{"compound": "orthorhombic K₆Cu₃MnTa₂Se₄S₈", "space_group": "No. 70", "method": "HSE06", "theoretical band gap [eV]": 0.68}